Computed values

* Sc3CoAl3Sn2 [P-62m], (10-10) surface, 6.0 Å film: r2SCAN density of states within about 0.2 eV of the Fermi level 0.635 states/eV per atom
* Ru2Co2NiAl5, slab model of the (11-20) surface, about 8 Å thick, orientation given in the ordered crystal's axes, with gallium in place of the outermost aluminum: r2SCAN density of states within about 0.2 eV of the Fermi level 0.586 states/eV per atom
* Rh3NiGa2 [P4/mmm]: r²SCAN+rVV10 density of states within about 0.2 eV of the Fermi level 0.457 states/eV per atom, spin polarisation near the Fermi level -59.58 %, largest spin moment on one atom 1.084 μB
* CoPd, slab model of the (0001) surface, ~8 Å slab cut parallel to {111} of the cubic parent structure, with Ru occupying the outermost Pd sites: LDA density of states within about 0.2 eV of the Fermi level 1.880 states/eV per atom, spin polarisation near the Fermi level -10.70 %, largest spin moment on one atom 1.235 μB
* MoPt2-type WPt2(010) surface, slab thickness = 5.9 Å: mTASK density of states within about 0.2 eV of the Fermi level 0.873 states/eV per atom
* Hf2NiC [Cmcm], (001) surface, 6.7 Å film: vdW-DF3-opt2 density of states within about 0.2 eV of the Fermi level 0.592 states/eV per atom
* CaMg3(10-11) surface [P63/mmc], slab thickness = 7.9 Å: MS-PBEl density of states within about 0.2 eV of the Fermi level 0.736 states/eV per atom
* CrMnRuSb(110) surface [F-43m], slab thickness = 4.3 Å: r2SCAN density of states within about 0.2 eV of the Fermi level 0.508 states/eV per atom, spin polarisation near the Fermi level 59.87 %, largest spin moment on one atom 4.034 μB